First-principles data

crystal & space group & system & method & remark & surface energy per unit area [J m-2] & experiment \\
\hline
hexagonal YbZnSn & No. 186 & (10-10) face, 15.9 Å film & MACE-MPA-0 (machine-learned potential) & - & 1.1 & - \\
LaTiO3 & C2/m & (001) surface, 11.7 Å film & DFT (r2SCAN) & - & 1.5 & - \\
triclinic Pt2Cu13 & No. 2 & (100) face, 10.6 Å film & HISS & doubtful: it includes the strain energy of another functional's geometry & 1.6 & - \\
Cd3Zn2SeTe4 & I-4m2 & (100) surface, 6.6 Å film & DFT-LDA & doubtful: it includes the strain energy of another functional's geometry & 0.4 & - \\
hexagonal Ca2RhAl3 & No. 194 & (10-10) face, 14.4 Å film & DFT (r2SCAN) & - & 1.0 & - \\
monoclinic Cu2TeSe3 & No. 9 & (010) face, 5.7 Å film & r2SCAN+SOC & doubtful: it includes the strain energy of another functional's geometry & 0.2 & - \\
orthorhombic YNiIn2 & No. 63 & (001) face, 10.9 Å film & hybrid DFT (HSE06) & doubtful: it includes the strain energy of another functional's geometry & 1.5 & - \\
orthorhombic TiTaMo3 & No. 42 & (110) face, 10.4 Å film & hybrid DFT (HSE06) & doubtful: it includes the strain energy of another functional's geometry & 3.0 & - \\
Sc2SbS & Pnma & (100) surface, 9.9 Å film & DFT (PBEsol) & - & 1.4 & - \\
rhombohedral RbScTe2 & No. 166 & (11-20) face, 8.5 Å film & DFT (r2SCAN) & - & 0.3 & - \\
monoclinic VNbO4 & No. 15 & (010) face, 10.0 Å film & DFT (PBEsol) & - & 0.5 & - \\
orthorhombic LaRu2GeN & No. 63 & (100) face, 5.9 Å film & PET-MAD-S 1.6 (machine-learned potential) & - & 1.8 & - \\
rhombohedral Au & No. 166 & (0001) face, 14.3 Å film & DFT (r2SCAN) & - & 0.9 & Au (Fm-3m): mean surface energy 1.39 J/m² (at the melting point) \\
Pd5Ag & P4/mmm & (101) surface, 10.7 Å film & hybrid DFT (HSE06) & doubtful: it includes the strain energy of another functional's geometry & 1.4 & - \\
Ti3MoC3 & Cmcm & (001) surface, 6.4 Å film & HSE12s & doubtful: it includes the strain energy of another functional's geometry & 2.0 & - \\
tetragonal ScZr2Ni2 & No. 127 & (100) face, 14.5 Å film & HSE12s & doubtful: it includes the strain energy of another functional's geometry & 1.6 & - \\
cubic MgTiIrGa & No. 216 & (110) face, 10.9 Å film & GAM & doubtful: it includes the strain energy of another functional's geometry & 2.1 & - \\
tetragonal Mg7Sn & No. 139 & (100) face, 8.9 Å film & MACE-MPA-0 (machine-learned potential) & - & 0.6 & - \\
trigonal CsMgTlCl6 & No. 149 & (11-20) face, 9.9 Å film & hybrid DFT (HSE06) & - & 0.1 & - \\
orthorhombic LaPtAl & No. 62 & (001) face, 3.9 Å film & PET-OMAD-S (machine-learned potential) & - & 1.0 & - \\
Ti3Ag & P4/nmm & (100) surface, 8.6 Å film & HSE03 & doubtful: it includes the strain energy of another functional's geometry & 1.8 & - \\
rhombohedral BaIr & No. 166 & (11-20) face, 4.4 Å film & PET-OMat-S (machine-learned potential) & - & 0.6 & - \\
MoSi2-type Ti2Pd & No. 139 & (101) face, 14.7 Å film & r2SCAN+SOC & doubtful: it includes the strain energy of another functional's geometry & 2.2 & - \\
orthorhombic PdAg3 & No. 59 & (100) face, 7.0 Å film & PET-OMat-S (machine-learned potential) & - & 0.8 & - \\